Computed values

1. Hf₅Ru₄Co (P4/mmm): LDA+SOC density of electronic states g(E) within roughly 0.2 eV on either side of the Fermi level 0.422 states/eV per atom
2. CuCrTe2 (R-3m), at 4 GPa: DFT (PBEsol) density of electronic states g(E) within roughly 0.2 eV on either side of the Fermi level 0.387 states/eV per atom, average electron speed at the Fermi level 3.991 10⁵ m/s, near-E_F spin polarization -22.51 %, maximum spin magnetic moment on a single atom 2.670 μ_B
3. AmOBr (P4/nmm): rev-vdW-DF2 (remark: doubtful) density of electronic states g(E) within roughly 0.2 eV on either side of the Fermi level 1.721 states/eV per atom, near-E_F spin polarization 100 %
4. AgMnAuAsTe₄ (I4̄): DFT-LDA density of electronic states g(E) within roughly 0.2 eV on either side of the Fermi level 0.295 states/eV per atom, near-E_F spin polarization 72.60 %, maximum spin magnetic moment on a single atom 3.837 μ_B